DFT results

At the DFT-HSE06 level, Rh on Sn's site in rutile SnO2 (P42/mnm) (net spin 2 μB at charge +1 and 1 μB at charge 0) (remark: such values missed their lab check) shows an emission bandwidth at 0 K for electron capture by a center of charge +1 of 0.46 eV.